Compound, Space group, Case, Theory, Average electron transit velocity for the first 50 nm traveled in a 100 kV/cm field at 600 K [10⁷ cm/s], MC-simulated electron mobility μn along the applied field at T = 600 K [cm2/V·s]
Mg₃N₂, Pbcn, "bands: hse06, direction: fastest, kelvin: 600, field: 100, length: 50", ensemble Monte Carlo (on r2SCAN's valleys corrected by HSE06), 1.20, 160